Calculated properties

r²SCAN+rVV10 run on wurtzite Al0.67Sc0.33N with 2.08% Mg and 2.08% Si on the cation sublattice, stress-free, one quasi-random Al30Sc16SiMgN48 cell finished: mean Z* of Si normal to the c axis = 3.20 e, mean Born dynamical charge of Si along [0001] or [001] (c axis) = 3.43 e, mean Z* of N normal to the c axis = -2.75 e, mean Born dynamical charge of N along [0001] or [001] (c axis) = -2.92 e
HSE06-D3(BJ)//r²SCAN+rVV10 run on NiCl2(10-14) with an extra NiCl2 formula unit, reaction Ni* + 2 Cl* + HBr(g) → NiClBr(g) + HCl(g) at the added Ni atom (originally bonded to 4 Cl), 1.44 nm² cell (remark: r2SCAN+rVV10 missed its lab check on which materials etch) finished: net reaction energy per atom removed = 1.32 eV